Compound; Space group; Theory; net magnetic moment μ [Bohr magnetons per atom]
BaSrAg; C2/m, No. 12; r²SCAN; 0.00
ThIBr; P2_1/m, No. 11; r2SCAN+rVV10; 0.00